At the optB88-vdW//rev-vdW-DF2 level, Al(iPr-amd)(C2H5)* → Al(C2H5)* + iPr-amd* on the Al-terminated Ni2Al3(10-11) surface (iPr-amd: N,N'-diisopropylacetamidinate) (remark: this method puts whole depositions too far uphill) shows a reaction energy for separately adsorbed reactants and products of -0.02 eV.
According to RPBE//rev-vdW-DF2, the elementary step Si3H8* + I* → SiH3SiH2SiH2* + HI* on Si/Ti-terminated Ti5Si3(0001) (remark: not checked against measurements; the program warned about an electronic state; an adsorbate has partly split) has a reaction energy for separately adsorbed reactants and products of 1.79 eV.
According to optB88-vdW//rev-vdW-DF2, the reaction CH3OH* → CH3* + OH* on Ir(111) precovered with 3.9 CO per nm² (1.03 nm² cell) (remark: not checked against measurements) has a reaction energy for separately adsorbed reactants and products of 0.13 eV.
At the r2SCAN+rVV10//rev-vdW-DF2 level, the reaction CH3OH* → CH3* + OH* on Ru(0001) precovered with 3.1 Me-amd per nm² (1.59 nm² cell, Me-amd: N,N'-dimethylacetamidinate) (remark: not checked against measurements) shows a reaction energy for separately adsorbed reactants and products of -1.06 eV.
At the optB88-vdW//rev-vdW-DF2 level, the dissociation of adsorbed Si2H6 into adsorbed SiH3SiH2 and H on CO-precovered Ni/Si-terminated NiSi(111) (8.6 CO/nm²) (periodic surface cell of 1.16 square nanometres) (remark: not checked against measurements; the surface itself rearranges; the layer rearranges into a higher form than its reference, and a lower one may exist) shows a reaction energy for separately adsorbed reactants and products of 0.13 eV.
According to rev-vdW-DF2, Pt(CH3)2(cod)* → Pt(CH3)2* + cod* on the Pt(111) surface (cod: 1,5-cyclooctadiene) (remark: this method puts whole depositions too far uphill) has a reaction energy for separately adsorbed reactants and products of -0.49 eV.
According to PBE0-D3(BJ) on r2SCAN+rVV10 geometries, the reaction Si-N + H2S → Si-SH + H-N of one molecule with one Si-N bond in a-Si2N2O (cleavage of one 1.72 Å bond selected for a low-lying TS, attacked Si coordinated to 1 O and 3 N, departing N to 3 Si at 87° and 122° relative to the cleaved bond) (remark: the same calculation in r2SCAN+rVV10 missed its lab check on reaction energies; a learned potential made the glass; the attacked bond doesn't fully break) has an E(product) − E(empty glass) − E(free molecule) of 0.54 eV.
At the r2SCAN+rVV10 level, the reaction O-H* + O-Mg(OH)* → (O)2Mg* + H2O (condensation; following O-H* + MgCp2 → O-Mg(C5H5)* + CpH and then O-Mg(C5H5)* + H2O → O-Mg(OH)* + CpH; the grafted Mg is bonded to one O and two OH of the surface) on amorphous SiO2 with a surface OH density of 4.1 nm⁻² (computational cell spanning 1.45 nm^2) (remark: not checked against measurements; one patch of a glass that a learned potential made; the starting surface has a lower form) shows a ΔE_rxn (to separated products) of 0.99 eV, a reaction energy to the bound products, pre-desorption of -0.12 eV and a desorption energy of the gaseous byproduct of 1.12 eV.
According to optB88-vdW//rev-vdW-DF2, the reaction Hf(NH3)Cp2Cl2* → Hf(NH3)Cp2Cl* + Cl* on Hf/N-terminated HfN(100) (remark: this method puts whole depositions too far uphill) has a reaction energy for separately adsorbed reactants and products of -0.50 eV.
According to optB88-vdW//rev-vdW-DF2, the dissociation of MoP(PF3)3* into MoP(PF3)2* and PF3* on Mo/N-terminated β-Mo2N(001) (remark: this method puts whole depositions too far uphill) has a reaction energy for separately adsorbed reactants and products of 0.28 eV.
According to optB88-vdW//rev-vdW-DF2, the reaction ScBr3* + SiH3* → ScBr2* + SiH3Br* on Sc/Si-terminated ScSi(010) (axes c < a < b) (remark: this method puts whole depositions too far uphill) has a reaction energy for separately adsorbed reactants and products of 1.82 eV.
At the rev-vdW-DF2//r2SCAN+rVV10 level, the etch step *PH2 + *PH → *P + PH3(g) (PH3 forming from PH2 and a neighbouring PH; once the site has reacted with 3 HBr) on pristine InP(110) surface (in-plane supercell area: 1.47 nm2) (remark: not checked against measurements; the initial surface may have a lower form; the reference surface relaxed to a lower form) shows an energy of reaction to the adsorbed products, desorption energy not included of 0.57 eV.
According to optB88-vdW//rev-vdW-DF2, WBr5(a) + AlH2(a) → WBr4(a) + AlH2Br(a) on a W(110) surface (remark: this method puts whole depositions too far uphill) has a reaction energy for separately adsorbed reactants and products of -0.96 eV.
According to optB88-vdW//rev-vdW-DF2, the reaction AlCpI2* → AlCpI* + I* on Al-terminated D023-ZrAl3(110) (remark: this method puts whole depositions too far uphill) has a reaction energy for separately adsorbed reactants and products of -0.26 eV.
At the r2SCAN on r2SCAN+rVV10 geometries level, the reaction Se-Se + HBr → Se-Br + H-Se of one molecule with one Se-Se bond in a-GeSe2 (bond length 2.35 Å at one typical site, Se under attack bonded to 1 Se and 1 Ge, leaving Se to 1 Se and 1 Ge, inclined 91° to the bond) (remark: the same calculation in r2SCAN+rVV10 missed its lab check on reaction energies; a learned potential made the glass; includes a lasting rearrangement of the glass) shows an E(product) − E(empty glass) − E(free molecule) of 0.47 eV.
According to r2SCAN+rVV10, the etch step *InF + HF(g) → *InF-F + H (on 1 As) (HF splitting its H-F bond; once the site has reacted with 1 HF) on bare In0.5Ga0.5As(110) (1.46 nm² cell) (remark: not checked against measurements; other bonds change too; the alloy is an ordered stand-in; the product isn't quite the equation's) has a reaction energy from separated reactants to product of -0.66 eV.